monoclinic CdBaSb (space group C2/m) by r2SCAN+rVV10 → distance to the next valence band 0.55 eV
BaBe2Ge2O7 (space group Pmn21) by DFT-r2SCAN → distance to the next valence band 0.00 eV
rhombohedral Zr7Cs2CI18 (space group R-3) by r2SCAN+rVV10 → distance to the next valence band 1.11 eV
monoclinic cesium dihydrogen phosphite (CsH2PO3) (space group P2_1/c) by DFT-r2SCAN → distance to the next valence band 0.00 eV